Calculated properties

At the r²SCAN level, Co2Ni2Ga in R-3m shows a volume-normalized absorption cross section of a small nanosphere in water (400–700 nm) of 17 μm²/μm³ and a volume-normalized absorption cross section of a small nanosphere in water (700–1350 nm) of 3.8 μm²/μm³.
According to r²SCAN, orthorhombic AsSc$_5$Se$_4$ in Immm has a volume-normalized absorption cross section of a small nanosphere in water (400–700 nm) of 20 μm²/μm³ and a volume-normalized absorption cross section of a small nanosphere in water (700–1350 nm) of 22 μm²/μm³.
According to r²SCAN, hexagonal Ca$_2$Ga$_6$Y in P6/mmm has a volume-normalized absorption cross section of a small nanosphere in water (400–700 nm) of 15 μm²/μm³ and a volume-normalized absorption cross section of a small nanosphere in water (700–1350 nm) of 7.4 μm²/μm³.
According to r2SCAN+rVV10, rhombohedral As$_3$La$_8$SeTe$_4$ in R$\bar{3}$m has a volume-normalized absorption cross section of a small nanosphere in water (400–700 nm) of 8.7 μm²/μm³ and a volume-normalized absorption cross section of a small nanosphere in water (700–1350 nm) of 21 μm²/μm³.
According to r²SCAN, cubic AgAu$_2$Mn in Fm$\bar{3}$m has a volume-normalized absorption cross section of a small nanosphere in water (400–700 nm) of 24 μm²/μm³ and a volume-normalized absorption cross section of a small nanosphere in water (700–1350 nm) of 3.0 μm²/μm³.
At the r²SCAN level, hexagonal B$_6$C$_3$Th$_2$Y in P6/mmm shows a volume-normalized absorption cross section of a small nanosphere in water (400–700 nm) of 17 μm²/μm³ and a volume-normalized absorption cross section of a small nanosphere in water (700–1350 nm) of 9.0 μm²/μm³.
At the r²SCAN level, orthorhombic C$_2$MoY in Pnma shows a volume-normalized absorption cross section of a small nanosphere in water (400–700 nm) of 14 μm²/μm³ and a volume-normalized absorption cross section of a small nanosphere in water (700–1350 nm) of 5.7 μm²/μm³.
According to r²SCAN, trigonal Mo$_4$Nb$_3$Ti$_2$ in P$\bar{3}$m1 has a volume-normalized absorption cross section of a small nanosphere in water (400–700 nm) of 11 μm²/μm³ and a volume-normalized absorption cross section of a small nanosphere in water (700–1350 nm) of 4.0 μm²/μm³.
According to r²SCAN, tetragonal FePt$_6$Zn in P4/mmm has a volume-normalized absorption cross section of a small nanosphere in water (400–700 nm) of 11 μm²/μm³ and a volume-normalized absorption cross section of a small nanosphere in water (700–1350 nm) of 3.1 μm²/μm³.
According to r²SCAN, orthorhombic C$_5$La$_4$ in Pbam has a volume-normalized absorption cross section of a small nanosphere in water (400–700 nm) of 21 μm²/μm³ and a volume-normalized absorption cross section of a small nanosphere in water (700–1350 nm) of 12 μm²/μm³.
At the r²SCAN level, tetragonal CaRhSi$_2$Zn in I$\bar{4}$m2 shows a volume-normalized absorption cross section of a small nanosphere in water (400–700 nm) of 21 μm²/μm³ and a volume-normalized absorption cross section of a small nanosphere in water (700–1350 nm) of 7.3 μm²/μm³.
At the r²SCAN level, CeCo₄B₄ in P4₂/nmc shows a volume-normalized absorption cross section of a small nanosphere in water (400–700 nm) of 13 μm²/μm³ and a volume-normalized absorption cross section of a small nanosphere in water (700–1350 nm) of 3.3 μm²/μm³.
According to r²SCAN, monoclinic C$_3$Hf$_2$Mo$_2$ in C2/m has a volume-normalized absorption cross section of a small nanosphere in water (400–700 nm) of 12 μm²/μm³ and a volume-normalized absorption cross section of a small nanosphere in water (700–1350 nm) of 5.7 μm²/μm³.
According to r²SCAN, hexagonal CuN$_2$SnTi$_4$ in P$\bar{6}$m2 has a volume-normalized absorption cross section of a small nanosphere in water (400–700 nm) of 15 μm²/μm³ and a volume-normalized absorption cross section of a small nanosphere in water (700–1350 nm) of 5.5 μm²/μm³.
According to r²SCAN, GaNV$_2$ MAX phase has a volume-normalized absorption cross section of a small nanosphere in water (400–700 nm) of 12 μm²/μm³ and a volume-normalized absorption cross section of a small nanosphere in water (700–1350 nm) of 4.7 μm²/μm³.
According to r²SCAN, monoclinic Al$_2$La$_3$Pt$_4$ in C2/m has a volume-normalized absorption cross section of a small nanosphere in water (400–700 nm) of 20 μm²/μm³ and a volume-normalized absorption cross section of a small nanosphere in water (700–1350 nm) of 6.0 μm²/μm³.
At the r²SCAN level, tetragonal Pd$_2$Sc$_2$Y in P4/mbm shows a volume-normalized absorption cross section of a small nanosphere in water (400–700 nm) of 23 μm²/μm³ and a volume-normalized absorption cross section of a small nanosphere in water (700–1350 nm) of 5.6 μm²/μm³.
At the r²SCAN level, tetragonal CoRh$_3$Ti$_4$ in P4/mmm shows a volume-normalized absorption cross section of a small nanosphere in water (400–700 nm) of 11 μm²/μm³ and a volume-normalized absorption cross section of a small nanosphere in water (700–1350 nm) of 5.5 μm²/μm³.
At the r²SCAN level, cubic IrMgRhZn in F$\bar{4}$3m shows a volume-normalized absorption cross section of a small nanosphere in water (400–700 nm) of 24 μm²/μm³ and a volume-normalized absorption cross section of a small nanosphere in water (700–1350 nm) of 4.4 μm²/μm³.
According to r²SCAN, hexagonal Al$_9$BaNi in P6$_3$/mmc has a volume-normalized absorption cross section of a small nanosphere in water (400–700 nm) of 8.4 μm²/μm³ and a volume-normalized absorption cross section of a small nanosphere in water (700–1350 nm) of 2.9 μm²/μm³.
At the r2SCAN+rVV10 level, rhombohedral Ca$_2$PRh in R3m shows a volume-normalized absorption cross section of a small nanosphere in water (400–700 nm) of 38 μm²/μm³ and a volume-normalized absorption cross section of a small nanosphere in water (700–1350 nm) of 5.9 μm²/μm³.
According to r²SCAN, orthorhombic CaGe$_2$Ni in Cmcm has a volume-normalized absorption cross section of a small nanosphere in water (400–700 nm) of 19 μm²/μm³ and a volume-normalized absorption cross section of a small nanosphere in water (700–1350 nm) of 9.0 μm²/μm³.
According to r²SCAN, orthorhombic Ge$_2$Te$_2$Zr$_5$ in Cmce has a volume-normalized absorption cross section of a small nanosphere in water (400–700 nm) of 17 μm²/μm³ and a volume-normalized absorption cross section of a small nanosphere in water (700–1350 nm) of 6.0 μm²/μm³.
According to r²SCAN, tetragonal MoRh$_2$Zn in P4/mmm has a volume-normalized absorption cross section of a small nanosphere in water (400–700 nm) of 10 μm²/μm³ and a volume-normalized absorption cross section of a small nanosphere in water (700–1350 nm) of 3.9 μm²/μm³.